Computed values

crystal & theory & remark & result \\
\hline
Fe76Ta8B16 metallic glass & r2SCAN meta-GGA & a learned potential made the glass & density 8.611 g/cm³; ⟨CN⟩ 12.3; avg. bond length 2.533 angstrom; formation energy 0.0549 eV atom⁻¹ \\
amorphous La50Ta38Pb12 oxide & r2SCAN+rVV10 & a learned potential made the glass & density 7.248 g/cm³; modulus of elasticity 79.3 GPa; mean cationic coordination number ⟨CN⟩ 6.40; avg. bond length 2.324 angstrom; formation energy -3.30 eV atom⁻¹ \\